Compound	System	Functional	Remark	VBM exchange splitting ΔE_ex (minority − majority) [eV]	Minority-spin CBM minus majority-spin CBM [eV]
MgZnO2 in space group Pmc2₁ doped to 1.3×10²¹ cm⁻³ with Nb on the Zn sublattice (6.25% of sites)	periodically doped ordered alloy, neutral impurities, r2SCAN cell parameters from before doping, excluding SOC	HSE06 on r2SCAN geometries	not checked against measurements; unreliable, as the coarse k-mesh may polarize the carriers falsely	0.003	0.065